Computed values

Compound, Symmetry, System, Functional, Result
rhombohedral MgRuF6, R-3, -, r2SCAN meta-GGA, volume 13 Å³/atom
rhombohedral boron subphosphide (B6P), R-3m, -, r2SCAN meta-GGA, volume 9 Å³/atom
monoclinic MnPdH3, C2/c, -, r2SCAN meta-GGA, volume 8 Å³/atom
rhombohedral LiNiRhCl6, R3, element: Li, r2SCAN meta-GGA, energy above rivals once emptied of Li 25 meV per atom
monoclinic BeAl2SiP4, Pc, -, r2SCAN meta-GGA, volume 19 Å³/atom
monoclinic Ba2NiIrO6, C2/m, -, r²SCAN+U, computed band gap 0.7 eV
tetragonal Ta4MoSb2, I4/mmm, -, r2SCAN meta-GGA, computed band gap 0.0 eV
tetragonal KV2F6, P4/mmm, -, DFT (PBEsol), computed band gap 0.0 eV
rhombohedral Ra2LaBiO6, R-3, -, HSE06 hybrid DFT, computed least direct gap 3.73 eV
MnRuAs, P-62m, -, r²SCAN+rVV10, formation energy -0.4 eV/atom
Ca2CoGaO5, P1, -, r²SCAN+U, computed band gap 0.8 eV
orthorhombic Ba6Mg7H26, Immm, -, r2SCAN meta-GGA, computed least direct gap 3.84 eV
orthorhombic Cs2MgI3Br, Immm, -, r2SCAN meta-GGA, density 4.08 g/cm³; energy above competing phases 24 meV/atom; cohesive energy 2.82 eV/atom
cubic NiSiP, P2_13, -, DFT (PBE), net magnetic moment 0.0 μB/atom
cubic praseodymium hexaboride (PrB6), Pm-3m, -, DFT (PBE), shear modulus 114 GPa; Young's modulus 282 GPa
cubic ordered Mg0.5Zn0.5Co2, F-43m, -, r2SCAN meta-GGA, formation energy 0.1 eV/atom